First-principles data

Formula, Space group, Case, Method, Remark, Result, experiment
trirutile Ta₂VO₆, -, "Ti atom occupying a Ta lattice site (Ti_{Ta}), on 1 of 8 sublattice sites", PBE0, not the ground state; doubtful, computed widest gap in the density of states around EF 0.728 eV; computed ε(lowest unoccupied) − ε(highest occupied) 0.000 eV, -
cubic ZnTe, -, -, DD-r2SCANH, -, computed widest gap in the density of states around EF 2.420 eV; computed ε(lowest unoccupied) − ε(highest occupied) 2.420 eV, "band gap = 2.26 eV (cubic, 300 K)"
trigonal H₆Cu₃ZnO₆Cl₂, P3̄m1, "Ag atom occupying a Cu lattice site (Ag_{Cu}), on 1 of 6 sublattice sites", HISS, doubtful, computed widest gap in the density of states around EF 3.110 eV, -
Ca4PdO6, R-3c, -, HISS, -, computed widest gap in the density of states around EF 4.686 eV; computed ε(lowest unoccupied) − ε(highest occupied) 4.686 eV, -
rhombohedral RbK₂Ag₃Sb₂, R3̄m, "Au atom occupying an Ag lattice site (Au_{Ag}), on 1 of 12 sublattice sites", PBEsol+D3(BJ), -, computed widest gap in the density of states around EF 1.107 eV; computed ε(lowest unoccupied) − ε(highest occupied) 1.107 eV, -
zinc-blende BeS, -, -, DFT-HSE06, -, computed widest gap in the density of states around EF 4.102 eV; computed ε(lowest unoccupied) − ε(highest occupied) 4.102 eV, band gap = 5.5 eV
monoclinic Hg₃PI₃, Pm, "Tl atom occupying a Hg lattice site (Tl_{Hg}) (2-fold site), on 1 of 12 sublattice sites", B3PW91, doubtful, computed widest gap in the density of states around EF 1.061 eV, -
monoclinic PbCd₃Se₂Te₂, Cm, "As atom occupying a Te lattice site (As_{Te}) (next to 4 Cd), on 1 of 8 sublattice sites", DFT-HSE06, "doubtful: the k-mesh, or the interpolation on it, may be too coarse", computed widest gap in the density of states around EF 1.421 eV, -
Cd6HgS5Se2, R3m, "neutral S vacancy (site 2 of 5), 42-atom cell", DFT-HSE06, -, computed widest gap in the density of states around EF 1.075 eV; computed ε(lowest unoccupied) − ε(highest occupied) 1.075 eV, -
triclinic Hf₂MoO₆, P1̄, -, DFT-HSE06, doubtful, computed widest gap in the density of states around EF 1.941 eV, -
rhombohedral Sr₂LuBiO₆, R3̄, -, N12, doubtful, computed widest gap in the density of states around EF 2.283 eV, -
K2SrZn2S4, C2/m, -, DFT-HSE06, -, computed widest gap in the density of states around EF 3.216 eV; computed ε(lowest unoccupied) − ε(highest occupied) 3.216 eV, -